Calculated properties

TiNb2CN2 (space group #156) by HSE06 (remark: doubtful: the cells may be in different spin or electronic states, so their differences needn't come from the stated change) -> density of states within about 0.2 eV of the Fermi level 0.321 states/eV per atom
La2Pd2SnAs (space group #187), 2 GPa by OFR2 -> density of states within about 0.2 eV of the Fermi level 0.485 states/eV per atom
Ta2VGeSi5 (space group C2) by LAK -> density of states within about 0.2 eV of the Fermi level 0.372 states/eV per atom
A15 V3Ga by mBEEF -> density of states within about 0.2 eV of the Fermi level 1.714 states/eV per atom
NbMoGe2 (space group P3m1) by HSE06 -> density of states within about 0.2 eV of the Fermi level 0.410 states/eV per atom
TiPt2Se3Te3 (space group P3m1), on the lattice of HfPt2Se3Te3 by BEEF-vdW -> density of states within about 0.2 eV of the Fermi level 0.281 states/eV per atom
ordered Pb2Si0.5Ge2.5 (space group #8) by r2SCAN+SOC -> density of states within about 0.2 eV of the Fermi level 0.104 states/eV per atom
Hf2Ta2C3N (space group #47) by LDA -> density of states within about 0.2 eV of the Fermi level 0.231 states/eV per atom
Ti2HfMo2 (space group #166), constrained to the Ti2TaMo2 lattice by r2SCAN+SOC -> density of states within about 0.2 eV of the Fermi level 1.106 states/eV per atom
SrCuGe (space group #194), (11-20) biaxial strain, ε_∥ = +1.6%, ε_⊥ = 0 by r2SCAN -> density of states within about 0.2 eV of the Fermi level 0.713 states/eV per atom, energy relative to the unstrained cell 4.592 meV/atom, mean in-plane stress, positive in tension 1.911 GPa
Hf2SiP3 (space group P-4m2) by PBEsol -> density of states within about 0.2 eV of the Fermi level 0.257 states/eV per atom, Drude plasma energy (mean over directions) 4.025 eV, Drude plasma energy (in the basal plane) 4.735 eV, Drude plasma energy (along c) 1.936 eV, resistivity times mean free path, ρλ (mean over directions) 21.29 10⁻¹⁶ Ω m², resistivity times mean free path, ρλ (in the basal plane) 15.72 10⁻¹⁶ Ω m²
Ti2SSeTe2 (space group #156) by rVV10 -> density of states within about 0.2 eV of the Fermi level 0.490 states/eV per atom
MgVCl6 (space group #148) by PBEsol+U -> density of states within about 0.2 eV of the Fermi level 0.496 states/eV per atom, spin polarisation near the Fermi level 100 %, largest spin moment on one atom 1.305 μB
NiSb2 (space group Pnnm) by PBEsol -> density of states within about 0.2 eV of the Fermi level 0.439 states/eV per atom, shear modulus (Hill average) 46.79 GPa, Young's modulus (Hill average) 121.6 GPa, Poisson's ratio (Hill average) 0.299, longitudinal speed of sound in a polycrystal 4.490 km/s, transverse speed of sound in a polycrystal 2.403 km/s
3R-NbSe2 (space group R3m) by LDA -> density of states within about 0.2 eV of the Fermi level 0.877 states/eV per atom, mean Fermi velocity 2.669 10⁵ m/s
TaNb2Au6 (space group #166) by LDA (VWN) -> density of states within about 0.2 eV of the Fermi level 0.300 states/eV per atom
TiTaMo4 (space group #65) by LDA -> density of states within about 0.2 eV of the Fermi level 0.567 states/eV per atom
BaSrPd2P2 (space group P-3m1) by r2SCAN -> density of states within about 0.2 eV of the Fermi level 0.597 states/eV per atom, Drude plasma energy (mean over directions) 4.564 eV, Drude plasma energy (in the basal plane) 5.562 eV, Drude plasma energy (along c) 0.787 eV, resistivity times mean free path, ρλ (mean over directions) 18.31 10⁻¹⁶ Ω m², resistivity times mean free path, ρλ (in the basal plane) 12.60 10⁻¹⁶ Ω m²
HfTaPt4 (space group #47) by r2SCAN -> density of states within about 0.2 eV of the Fermi level 0.274 states/eV per atom, shear modulus (Hill average) 81.33 GPa, Young's modulus (Hill average) 219.1 GPa, Poisson's ratio (Hill average) 0.347, longitudinal speed of sound in a polycrystal 4.278 km/s, transverse speed of sound in a polycrystal 2.070 km/s
NiGe2 (space group #58), constrained to the PtGe2 lattice by r2SCAN -> density of states within about 0.2 eV of the Fermi level 0.479 states/eV per atom, Drude plasma energy (mean over directions) 5.453 eV, resistivity times mean free path, ρλ (mean over directions) 11.19 10⁻¹⁶ Ω m²
NiAs-type ScTe (space group P63/mmc), -1% uniaxial strain along [1-100] by AM05 -> density of states within about 0.2 eV of the Fermi level 0.834 states/eV per atom, mean Fermi velocity 3.014 10⁵ m/s
Ta7Mo (space group #65), -1.6% biaxial strain parallel to (010) by TPSS -> density of states within about 0.2 eV of the Fermi level 1.177 states/eV per atom
Ta2W3CN4 (space group P3m1) by PBEsol+SOC -> density of states within about 0.2 eV of the Fermi level 0.318 states/eV per atom
ZrWN (space group P31m), on the lattice of TiWN by r2SCAN+rVV10 -> density of states within about 0.2 eV of the Fermi level 0.268 states/eV per atom